{"compound": "tetragonal Cl2 Cs2 N2 O6 Pb1", "space_group": "I4_1/amd", "system": "p-type carriers", "method": "r2SCAN with spin–orbit coupling", "thermopower at 900 K for a doping level of 1e+18 cm⁻³ [μV K⁻¹]": 568, "thermopower at 900 K for a doping level of 1e+19 cm⁻³ [μV K⁻¹]": 370, "thermopower at 900 K for a doping level of 1e+20 cm⁻³ [μV K⁻¹]": 174, "thermopower at 900 K for a doping level of 1e+21 cm⁻³ [μV K⁻¹]": 29}
{"compound": "BaSrZnP2", "space_group": "Cmc21", "system": "electrons", "method": "HSE06 with spin–orbit coupling", "thermopower at 900 K for a doping level of 1e+18 cm⁻³ [μV K⁻¹]": -552, "thermopower at 900 K for a doping level of 1e+19 cm⁻³ [μV K⁻¹]": -356, "thermopower at 900 K for a doping level of 1e+20 cm⁻³ [μV K⁻¹]": -176, "thermopower at 900 K for a doping level of 1e+21 cm⁻³ [μV K⁻¹]": -67}
{"compound": "trigonal Cd2 Se1 Te1", "space_group": "P3m1", "system": "electron transport", "method": "HSE06 with spin–orbit coupling", "thermopower at 900 K for a doping level of 1e+18 cm⁻³ [μV K⁻¹]": -359, "thermopower at 900 K for a doping level of 1e+19 cm⁻³ [μV K⁻¹]": -182, "thermopower at 900 K for a doping level of 1e+20 cm⁻³ [μV K⁻¹]": -64}
{"compound": "paraelectric SbSI", "space_group": "Pnma", "system": "p-type carriers", "method": "r2SCAN with spin–orbit coupling", "thermopower at 900 K for a doping level of 1e+18 cm⁻³ [μV K⁻¹]": 775, "thermopower at 900 K for a doping level of 1e+19 cm⁻³ [μV K⁻¹]": 577, "thermopower at 900 K for a doping level of 1e+20 cm⁻³ [μV K⁻¹]": 380, "thermopower at 900 K for a doping level of 1e+21 cm⁻³ [μV K⁻¹]": 190}